Q: What does DD-PBE0 on HSE06 geometries give for Ga on C's site in C (space group Fd-3m) (charge +1, spin 1, about C3v symmetry, nucleus: C with 4 C at 1.49 to 1.56 Å, 1.49 Å from the atom with the most spin, mean of 3 alike) (remark: probably depends on the cell's size)?
A: The isotropic ¹³C hyperfine coupling constant is -4.49 MHz, the ¹³C anisotropic hyperfine parameter b (A∥ = a + 2b) is 1.15 MHz and the spin-up minus spin-down electron count in the atom's Voronoi cell is 0.010 electrons.